Calculated properties

When an ordered monolayer of the thiol C4H10S (R-SH → RS* + ½ H2, R = butyl) on clean Cu(111) (packing density 5.21 molecules/nm², 2 per supercell) is calculated with r2SCAN+rVV10 on rev-vdW-DF2 geometries (remark: not checked against measurements), the substrate work function before coating is 4.95 eV.
We ran r2SCAN+rVV10 on rev-vdW-DF2 geometries on an ordered monolayer of the carboxylic acid C3H6O2 (R-COOH → RCOO* + ½ H2, R = ethyl) on clean Mo(110) (packing density 4.77 molecules/nm², 1 per supercell) (remark: not checked against measurements) and found that its substrate work function before coating is 4.76 eV.
We ran optB88-vdW on rev-vdW-DF2 geometries on an ordered monolayer of the phosphonic acid C12H27O3P (R-PO(OH)2 → RPO3* + H2, R = dodecyl) on bare TiN(100) (3.2 molecules per nm², 2 per cell) (remark: not checked against measurements; noisy by about 0.05 eV) and found that its substrate work function before coating is 3.19 eV.
When an ordered monolayer of the phosphonic acid C4H11O3P (R-PO(OH)2 → RPO3H* + ½ H2, R = butyl) on clean Au(111) (packing density 3.43 molecules/nm², 1 per supercell) is calculated with optB88-vdW on rev-vdW-DF2 geometries (remark: not checked against measurements; noisy by about 0.05 eV; without the herringbone reconstruction), the substrate work function before coating is 5.47 eV.
When an ordered monolayer of the carboxylic acid C13H26O2 (R-COOH → RCOO* + ½ H2, R = dodecyl) on clean Ru(0001) (packing density 4.54 molecules/nm², 2 per supercell) is calculated with optB88-vdW on rev-vdW-DF2 geometries (remark: not checked against measurements; noisy by about 0.05 eV), the substrate work function before coating is 5.32 eV.
When an ordered monolayer of the carboxylic acid C13H26O2 (R-COOH → RCOO* + ½ H2, R = dodecyl) on bare W(110) (4.04 molecules per nm², 2 per cell) is calculated with optB88-vdW on rev-vdW-DF2 geometries (remark: not checked against measurements; noisy by about 0.05 eV), the substrate work function before coating is 5.07 eV.